Task: estimate the RPBE//rev-vdW-DF2 result for adsorbed cyclo[CH2CH2CH2CHCH] on the Si-terminated PtSi(011) surface (axes b < a < c) (remark: the same calculation in rev-vdW-DF2 missed its lab check on binding energies).
Answer: harmonic Gibbs free energy of adsorption at 10 Pa and 200 °C 0.48 eV, harmonic Gibbs free energy of adsorption at 10 Pa and 300 °C 0.76 eV and harmonic Gibbs free energy of adsorption at 10 Pa and 400 °C 1.04 eV

Task: estimate the rev-vdW-DF2 result for CH2CNH on Ni-terminated δ-Ni2Si(100), indexed with b < a < c (remark: this method missed its lab check on binding energies).
Answer: harmonic Gibbs free energy of adsorption at 10 Pa and 200 °C -0.67 eV, harmonic Gibbs free energy of adsorption at 10 Pa and 300 °C -0.39 eV and harmonic Gibbs free energy of adsorption at 10 Pa and 400 °C -0.12 eV

Q: What does rev-vdW-DF2 give for Cu(iPr-amd) adsorbed on Al-terminated θ-CuAl2(001) (iPr-amd: N,N'-diisopropylacetamidinate) (remark: this method missed its lab check on binding energies)?
A: The harmonic Gibbs free energy of adsorption at 10 Pa and 200 °C is -2.69 eV, the harmonic Gibbs free energy of adsorption at 10 Pa and 300 °C is -2.38 eV and the harmonic Gibbs free energy of adsorption at 10 Pa and 400 °C is -2.06 eV.

Task: estimate the r²SCAN+rVV10//rev-vdW-DF2 result for CO adsorbed on Ni(111) (remark: the same calculation in rev-vdW-DF2 missed its lab check on binding energies).
Answer: harmonic Gibbs free energy of adsorption at 10 Pa and 200 °C -0.86 eV, harmonic Gibbs free energy of adsorption at 10 Pa and 300 °C -0.62 eV and harmonic Gibbs free energy of adsorption at 10 Pa and 400 °C -0.39 eV

Task: estimate the r²SCAN+rVV10//rev-vdW-DF2 result for CO adsorbed on Mo(321) (remark: the same calculation in rev-vdW-DF2 missed its lab check on binding energies).
Answer: harmonic Gibbs free energy of adsorption at 10 Pa and 200 °C -1.27 eV, harmonic Gibbs free energy of adsorption at 10 Pa and 300 °C -1.03 eV and harmonic Gibbs free energy of adsorption at 10 Pa and 400 °C -0.79 eV

Task: estimate the optB88-vdW//rev-vdW-DF2 result for CH2CO adsorbed on the Co (0001) facet (remark: the same calculation in rev-vdW-DF2 missed its lab check on binding energies).
Answer: harmonic Gibbs free energy of adsorption at 10 Pa and 200 °C -0.05 eV, harmonic Gibbs free energy of adsorption at 10 Pa and 300 °C 0.22 eV and harmonic Gibbs free energy of adsorption at 10 Pa and 400 °C 0.48 eV

Task: estimate the r²SCAN+rVV10//rev-vdW-DF2 result for the CH3OH adsorbate on the Si termination of hexagonal MoSi2(10-11) (remark: the same calculation in rev-vdW-DF2 missed its lab check on binding energies).
Answer: harmonic Gibbs free energy of adsorption at 10 Pa and 200 °C 0.49 eV, harmonic Gibbs free energy of adsorption at 10 Pa and 300 °C 0.73 eV and harmonic Gibbs free energy of adsorption at 10 Pa and 400 °C 0.97 eV

Q: What does r²SCAN+rVV10//rev-vdW-DF2 give for atomic F adsorbed on Si-terminated C54-TiSi2(111) (remark: the same calculation in rev-vdW-DF2 missed its lab check on binding energies)?
A: The harmonic Gibbs free energy of adsorption at 10 Pa and 200 °C is -3.85 eV, the harmonic Gibbs free energy of adsorption at 10 Pa and 300 °C is -3.65 eV and the harmonic Gibbs free energy of adsorption at 10 Pa and 400 °C is -3.44 eV.

Q: What does rev-vdW-DF2 give for (CH3)3CNH2 adsorbed on the Ru (0001) facet (remark: this method missed its lab check on binding energies)?
A: The harmonic Gibbs free energy of adsorption at 10 Pa and 200 °C is -0.14 eV, the harmonic Gibbs free energy of adsorption at 10 Pa and 300 °C is 0.12 eV and the harmonic Gibbs free energy of adsorption at 10 Pa and 400 °C is 0.37 eV.

Q: What does optB88-vdW//rev-vdW-DF2 give for SiH3N(C(CH3)(NCH3))(CH3) adsorbed on Ru/Si-terminated CsCl-type RuSi(110) (remark: the same calculation in rev-vdW-DF2 missed its lab check on binding energies; some starts fell apart, so it may be short-lived)?
A: The harmonic Gibbs free energy of adsorption at 10 Pa and 200 °C is -0.68 eV, the harmonic Gibbs free energy of adsorption at 10 Pa and 300 °C is -0.37 eV and the harmonic Gibbs free energy of adsorption at 10 Pa and 400 °C is -0.05 eV.

Q: What does rev-vdW-DF2 give for SiHCl3 adsorbed on Rh(111) (remark: this method missed its lab check on binding energies; some starts fell apart, so it may be short-lived)?
A: The harmonic Gibbs free energy of adsorption at 10 Pa and 200 °C is 0.64 eV, the harmonic Gibbs free energy of adsorption at 10 Pa and 300 °C is 0.87 eV and the harmonic Gibbs free energy of adsorption at 10 Pa and 400 °C is 1.10 eV.

Q: What does rev-vdW-DF2 give for Al(C2H5)2Cp adsorbed on Al/Ni-terminated NiAl(110) (remark: this method missed its lab check on binding energies; some starts fell apart, so it may be short-lived)?
A: The harmonic Gibbs free energy of adsorption at 10 Pa and 200 °C is 0.12 eV, the harmonic Gibbs free energy of adsorption at 10 Pa and 300 °C is 0.43 eV and the harmonic Gibbs free energy of adsorption at 10 Pa and 400 °C is 0.73 eV.